Computed values

Within DFT (PBEsol), a substitutional sodium impurity at the carbon site (Na(C)) in 4H-silicon carbide (P63mc, No. 186) (4H, h-site C, charge +2, 1 unpaired electron, Na relaxed away from the site, interstitial-plus-vacancy-like) (remark: from a small supercell, whose images affect the defect strongly; rough, as a distortion around the defect is nearly unstable; sensitive to a small gap between the defect's levels) is found to have an on-site force constant of Na along the softest direction of 3.0 eV/Å², a Na self-force constant in the principal direction of intermediate stiffness of 9.0 eV/Å² and a maximum principal value of the onsite force-constant tensor Φii of the sodium atom of 14.5 eV/Å².